When HfSeS on Mo0.5W0.5S2 is calculated with r2SCAN+rVV10 with HSE06 band edges (remark: this method failed a lab check: barrier for holes), the valence band offset of Mo$_{0.5}$W$_{0.5}$S$_2$ with respect to HfSeS is 0.0598 eV.